Simulation summary

r2SCAN with spin-orbit coupling in second variation predicts that Ta4MnFe in P4/nmm has an orbital moment of the most magnetic atom in r2SCAN of 0.012 μB.
r²SCAN gives Ir2SrO5 in P4bm, #100 a largest atomic moment of 0.62 μB, a magnetisation of 0.18 T, a size of the spin polarisation at Fermi level of 34 % and a lead of parallel spins over the best other order of -9 meV per magnetic atom.
r2SCAN+U+rVV10 gives TiNi2BiO6 in P212121, #19 a largest atomic moment of 1.65 μB, a magnetisation of 0.32 T and a lead of parallel spins over the best other order of 3 meV per magnetic atom.
r²SCAN gives TiY2BaO6 in R3, #146 a calculated band gap of 3.1 eV.
r2SCAN+U predicts that RbAgFeF6 in Imm2 has a shear modulus of 28 GPa and a Young's modulus of 74 GPa.
r²SCAN gives CoMn2Y in F-43m, #216 a density of 6.20 g/cm³, an energy above competing phases of 234 meV/atom, a cohesive energy of 3.76 eV/atom and a states at Fermi level of 0.70 per eV per atom.
r2SCAN+rVV10 predicts that Ir2O5 in C2/c has a density of 10.53 g/cm³, a cohesive energy of 5.00 eV/atom and a states at Fermi level of 0.391 per eV per atom.
r2SCAN+rVV10 predicts that IrAu3OF4 in P1, #1 has a volume of 14 Å³ per atom.
r²SCAN predicts that LaYGa2O6 in Fddd has a density of 5.90 g/cm³, an energy above competing phases of 33 meV/atom and a cohesive energy of 6.05 eV/atom.
r2SCAN+U gives NiGe2O5 in Cm, #8 a density of 5.60 g/cm³ and an energy above competing phases of 50 meV/atom.
r²SCAN gives NiSrC in P-1, #2 a volume of 19 Å³ per atom.
GGA-PBEsol predicts that Fe6Al9Ge in P4mm has a shear modulus of 110 GPa and a Young's modulus of 269 GPa.
r²SCAN predicts that α-PbO2-type GeO2 has a formation energy of -1.8 eV per atom. Experiment gives GeO2 (phase not stated) a formation enthalpy of -539.2 kJ/mol.
r²SCAN gives Ni5MgSc in R3m, #160 a net magnetic moment of 0.2 μB per atom.
r²SCAN predicts that ZrBaO2 in I4/mmm, #139 has a formation energy of -2.8 eV per atom.
r²SCAN predicts that Ni2FeRe in Pmmm, #47 has a density of 12.46 g/cm³, an energy above competing phases of 158 meV/atom, a cohesive energy of 5.34 eV/atom and a states at Fermi level of 0.59 per eV per atom.
r2SCAN+U predicts that MnMoO4 in I41md has a density of 5.50 g/cm³, an energy above competing phases of 85 meV/atom and a states at Fermi level of 0.03 per eV per atom. In the lab, MnMoO4 (C2/m) shows a density of 4.05 g/cm³.
r²SCAN gives IrAlO3 in P21/c, #14 (remark: the magnetic order is undecided) a net magnetic moment of 0.0 μB per atom.
r²SCAN gives BeLiPO4 in R3, #146 a bulk modulus of 110 GPa.
PBEsol+DMFT at 600 K with a fixed double counting, paramagnetic gives RuFeVSi in F-43m, #216 (double counting: fixed, bands: pbesol, kelvin: 600) a paramagnet's gap by DMFT of 0.0 eV, a mass enhancement by DMFT of 1.80, an electronic heat capacity coefficient γ by DMFT, per formula unit of 25.4 mJ/(mol K²), a paramagnet's largest lasting local moment along one axis by DMFT of 0.79 μB and a largest instantaneous local moment along one axis by DMFT of 1.81 μB.
r²SCAN predicts that Ra6Bi2O11 in P1 has a volume of 20 Å³ per atom.
r2SCAN+U gives WCo2Na2O6 in R3m, #160 a net magnetic moment of 0.0 μB per atom.
r²SCAN gives Re4MoC3(0001) surface in P-6m2, #187 a work function of 5.9 eV.
the RPA on formation and cohesion (on r2SCAN's orbitals) gives Sc3Li2AsS4 in R-3m, #166 a cohesive energy by the RPA of 4.74 eV per atom.
r²SCAN predicts that Ta6Pt in R-3m has a density of 17.43 g/cm³, a cohesive energy of 7.83 eV/atom and a states at Fermi level of 0.755 per eV per atom.
r²SCAN gives Ca2LaGaS5 in Pnma a formation energy of -2.0 eV per atom.
r2SCAN+rVV10 gives NaBi2SbO6 in Pbcn a volume of 15 Å³ per atom.
HSE predicts that VO2 in Cmcm, #63 has a calculated band gap of 2.2 eV. As measured, VO2 (P21/c) has a band gap of 0.6 eV.
r²SCAN gives Sc3S4 in C2/m, #12 a net magnetic moment of 0.0 μB per atom.
r²SCAN predicts that BaVSe4 in P-1 has a formation energy of -1.2 eV per atom.
r²SCAN gives SrBr2(301) surface in Pnma, #62 a surface energy of 0.2 J/m².
r2SCAN+U gives VOF in P212121 a shear modulus of 89 GPa and a Young's modulus of 229 GPa.